| formula | symmetry | case | theory | remark | result |
|---|---|---|---|---|---|
| K5Au2AsO4 | P-42m | - | r²SCAN+rVV10 | - | net spin moment 0.00 μB/atom |
| CaMgBr4 | P2/m | - | r²SCAN+rVV10 | - | ω_max(Γ) without LO-TO splitting 278 1/cm; position of the strongest Raman peak between 120 and 400 cm⁻¹ 143 1/cm; Raman scattering efficiency of the strongest peak in the 120–400 cm⁻¹ range 132.3 10⁻⁹ per cm and steradian; total Raman efficiency S_tot in the 120–400 cm⁻¹ window without LO lines 165.6 10⁻⁹ per cm and steradian; integrated intensity of the strongest Raman peak between 120 and 400 cm⁻¹ relative to the whole spectrum 72 % |
| NaPt2H6 | P4/mmm | - | r²SCAN | - | net spin moment 0.00 μB/atom |
| NaMn2SbS | P4mm | - | r²SCAN | - | density 3.80 g/cm^3; ΔE vs. competing phases 31 meV/atom; cohesive energy of the solid 3.33 eV atom⁻¹ |
| Y2Cu2Al | Cmmm | - | r²SCAN | - | smallest principal plasma frequency 2.55 eV; ω_p (maximum over directions) 5.17 eV; rms group velocity of electrons at the Fermi energy 5.02 10⁵ m/s; resistivity–mean free path product 14.9 10⁻¹⁶ Ω m²; product of bulk resistivity and mean free path along the most favourable axis 10.8 10⁻¹⁶ Ω m²; (ρλ)_max (worst axis) 32.7 10⁻¹⁶ Ω m² |
| PdPb | Pm-3m | wavelength: 800, thickness: 10 | PBEsol, for the best-conducting or the mean polarisation | - | first plasmon energy E_p (best-conducting or mean polarisation) 10.66 eV |
| CaSnTe2 | R-3m | - | r²SCAN+rVV10 | without LO-TO splitting | highest-frequency Γ mode without LO–TO splitting 186 1/cm |
| CsCuHF5 | Ama2 | - | r²SCAN | - | density 3.75 g/cm^3; ΔE vs. competing phases 34 meV/atom; cohesive energy of the solid 3.45 eV atom⁻¹ |